- the reaction CH3C(CH2)(CH3)N* → CH3C(CH2)CH3* + N* on W(110): RPBE//rev-vdW-DF2 (remark: not checked against measurements) reaction energy (each species adsorbed separately) -0.45 eV
- bare Mo(110), reaction [O]* + Mo(CO)6 → [O]Mo(CO)5* + CO at a full inhibitor layer of pivalic acid (bound by tBuCOOH → C5H9O* + O* + ½ H2; 2.6 per nm²), 1.54 nm² cell: rev-vdW-DF2//r2SCAN+rVV10 (remark: not checked against measurements) reaction energy (from the separated reactants to the adsorbed products) 1.03 eV, reaction energy (from the separated reactants to the separated products) 2.34 eV